{"compound": "Rb2MgCdF6", "space_group": "P4/mmm", "system": "oxygen-on-fluorine substitution (next to 2 Cd), sublattice concentration 1/18", "method": "SevenNet-l3i5+D3(BJ) (machine-learned potential)", "energy of substitution [eV]": 3.96}
{"compound": "K2OsO2Cl4", "space_group": "I4/mmm", "system": "tellurium-on-chlorine substitution, sublattice concentration 1/16", "method": "PBEsol", "energy of substitution [eV]": 2.44}
{"compound": "AgSn2As3", "space_group": "Cc", "system": "germanium-on-arsenic substitution (site 1 of 3), sublattice concentration 1/18", "method": "r2SCAN", "energy of substitution [eV]": 0.60}
{"compound": "lead diselenide", "space_group": "Pa-3", "system": "bismuth-on-selenium substitution, sublattice concentration 1/16", "method": "HSE06", "remark": "doubtful: it includes the strain energy of another functional's geometry", "energy of substitution [eV]": 1.12}
{"compound": "RhPt3", "space_group": "I4/mmm", "system": "iron-on-rhodium substitution, sublattice concentration 1/8", "method": "mBEEF", "remark": "doubtful: it includes the strain energy of another functional's geometry", "energy of substitution [eV]": -1.14}
{"compound": "Co3Si", "space_group": "P63/mmc", "system": "As substituting for Si, 1 in 6", "method": "HSE06", "remark": "doubtful: it includes the strain energy of another functional's geometry", "energy of substitution [eV]": 1.24}
{"compound": "Mg3Zn5S5Te3", "space_group": "P3m1", "system": "antimony-on-sulfur substitution (site 5 of 5), sublattice concentration 1/15", "method": "r2SCAN+D3(BJ)-ATM", "energy of substitution [eV]": 2.65}
{"compound": "Ni2Al9", "space_group": "P2_1/c", "system": "mercury-on-aluminum substitution (site 5 of 5), sublattice concentration 1/36", "method": "r2SCAN+SOC", "remark": "doubtful: it includes the strain energy of another functional's geometry", "energy of substitution [eV]": 0.76}
{"compound": "pyrochlore bismuth platinate", "system": "arsenic-on-bismuth substitution, sublattice concentration 1/8", "method": "r2SCAN+rVV10", "energy of substitution [eV]": 0.73}
{"compound": "Ba3In2P4", "space_group": "C2/c", "system": "arsenic-on-phosphorus substitution (site 1 of 2), sublattice concentration 1/16", "method": "PBEsol", "energy of substitution [eV]": -0.11}
{"compound": "SrAg5", "space_group": "F-43m", "system": "sodium-on-strontium substitution, sublattice concentration 1/4", "method": "LAK", "remark": "doubtful: it includes the strain energy of another functional's geometry", "energy of substitution [eV]": 0.69}
{"compound": "NbWS4", "space_group": "R3m", "system": "selenium-on-sulfur substitution (site 3 of 8), sublattice concentration 1/24", "method": "r2SCAN-L", "remark": "doubtful: it includes the strain energy of another functional's geometry", "energy of substitution [eV]": 0.47}
{"compound": "Pt2AgSn4", "space_group": "R-3m", "system": "antimony-on-tin substitution (4-fold site), sublattice concentration 1/16", "method": "SevenNet-l3i5 (machine-learned potential)", "energy of substitution [eV]": 0.19}
{"compound": "TaNbW2Co8", "space_group": "P3m1", "system": "iron-on-cobalt substitution (site 2 of 4), sublattice concentration 1/24", "method": "PBEsol", "remark": "doubtful: the cells may be in different spin or electronic states, so their differences needn't come from the stated change", "energy of substitution [eV]": -0.10}
{"compound": "Ga2Al2PAs3", "space_group": "Amm2", "system": "tin-on-aluminum substitution (next to 2 As and 2 P), sublattice concentration 1/8", "method": "r2SCAN", "remark": "doubtful", "energy of substitution [eV]": 2.11}
{"compound": "Ca2Ni12P7", "space_group": "P-6", "system": "sulfur-on-phosphorus substitution (9-fold site), sublattice concentration 1/14", "method": "PET-OMAD-S (machine-learned potential)", "energy of substitution [eV]": 0.33}
{"compound": "Hf2SnGeO8", "space_group": "Pm", "system": "F substituting for O (site 5 of 8), 1 in 16", "method": "PBEsol", "energy of substitution [eV]": 0.48}
{"compound": "Cu2HgGeS2Te2", "space_group": "Fmm2", "system": "magnesium-on-copper substitution, sublattice concentration 1/8", "method": "PET-MAD-S 1.6 (machine-learned potential)", "energy of substitution [eV]": -1.60}
{"compound": "Hg3Zn4S7", "space_group": "I-4m2", "system": "Cl substituting for S (site 2 of 4), 1 in 14", "method": "LDA", "remark": "doubtful: it includes the strain energy of another functional's geometry", "energy of substitution [eV]": 0.66}
{"compound": "Ba2CdH6", "space_group": "I4/mmm", "system": "In substituting for Cd, 1 in 5", "method": "HSE06", "remark": "doubtful: it includes the strain energy of another functional's geometry", "energy of substitution [eV]": 1.23}
{"compound": "LaIrPtGa2", "space_group": "Cmme", "system": "Cu substituting for Pt, 1 in 6", "method": "optB88-vdW", "remark": "doubtful: it includes the strain energy of another functional's geometry", "energy of substitution [eV]": 1.50}
{"compound": "Ni6In2C", "space_group": "P4/mmm", "system": "germanium-on-carbon substitution, sublattice concentration 1/4", "method": "HSE06", "energy of substitution [eV]": 0.48}
{"compound": "MoMnGaC", "space_group": "P-3m1", "system": "germanium-on-gallium substitution, sublattice concentration 1/8", "method": "r2SCAN", "energy of substitution [eV]": 0.50}
{"compound": "MgZrIrCo", "space_group": "F-43m", "system": "Pt substituting for Co, 1 in 8", "method": "PBEsol", "remark": "doubtful: the cells may be in different spin or electronic states, so their differences needn't come from the stated change", "energy of substitution [eV]": -1.36}